Computed values

Formula	Space group	Method	Result
BaPtBi2	Cmmm	r²SCAN+rVV10	reflectivity (450 nm) 43 %; reflectivity (550 nm) 47 %; reflectivity (633 nm) 49 %; reflectivity (650 nm) 48 %
hexagonal CrBeSm3S7	P6_3, No. 173	r2SCAN meta-GGA	number of electrons in occupied 5d states per Sm atom 1.8; number of electrons in occupied 3d states per Cr atom 4.7; occupied Cr 3d band centre relative to the VBM -2.38 eV; number of electrons in occupied 3p states per S atom 4.7; occupied S 3p band centre relative to the VBM -2.31 eV